Simulation summary

Compound, System, Theory, Remark, "Highest hydrogen mode frequency, harmonic [cm-1]", H Bader charge [e]
interstitial H in amorphous In-Hf-O with an In/Hf atomic ratio of 5/1, "H attached to In (1.80 Å) and a second In (1.89 Å), 2.54 Å from the closest O, charge state q = -1", r²SCAN, a learned potential made the glass; this method's wavenumbers just missed their lab check, 1613, -0.38